Compound; Case; Theory; Remark; Lower limit of log10 of the uptake rate on TiN(100) over that on SiO2 at 150 °C; Lower limit of log10 of the uptake rate on TiN(100) over that on SiO2 at 250 °C; Lower limit of log10 of the uptake rate on TiN(100) over that on SiO2 at 350 °C; Upper bound of the log10 uptake-rate ratio of TiN(100) to SiO2 at 150 °C; Upper bound of the log10 uptake-rate ratio of TiN(100) to SiO2 at 250 °C; Upper bound of the log10 uptake-rate ratio of TiN(100) to SiO2 at 350 °C
bare TiN(100) versus amorphous SiO2 with 4.1 OH per nm²; initial uptake of (2,4-dimethylpentadienyl)(ethylcyclopentadienyl)ruthenium with no inhibitor, precursor at 10 Pa; transition-state theory on rev-vdW-DF2//r²SCAN+rVV10 (no better than guessing on published processes); "this method missed its lab check on sticking probabilities; first steps on ideal surfaces, not a film's selectivity; one patch of a glass that a learned potential made; the limits are for a further step that takes 1 s or no time; the slab has a lower form; this approach missed its lab check on selectivity; uptake on SiO2 is rough; uptake on TiN(100) may be too high"; -10.3; -2.9; -4.1; 2.4; 1.2; 0.0